{"formula": "NbWS4", "sg": "Pmma", "case": "sheet, 1 layer", "xc": "rev-vdW-DF2", "density of states within about 0.2 eV of the Fermi level [states/eV per atom]": 0.467}